DFT results

Within r2SCAN+rVV10, C on Ge's site in alpha-GeTe (space group R3m) (remark: this charge state isn't settled) is found to have a closest carbon–germanium distance, charge state 0 of 2.02 Å, a magnitude of the C displacement from its lattice site for defect charge 0 of 2.72 Å, a closest carbon–germanium distance, charge state -2 of 2.04 Å and a magnitude of the C displacement from its lattice site for defect charge -2 of 2.52 Å.

C on Se's site in alpha-GeSe (space group Pnma) was studied in HSE06, where its closest carbon–germanium distance, charge state 0 equals 1.81 Å, its magnitude of the C displacement from its lattice site for defect charge 0 equals 0.62 Å, its closest carbon–germanium distance, charge state -1 equals 2.00 Å, its magnitude of the C displacement from its lattice site for defect charge -1 equals 0.43 Å, its closest carbon–germanium distance, charge state -2 equals 2.00 Å and its magnitude of the C displacement from its lattice site for defect charge -2 equals 0.39 Å.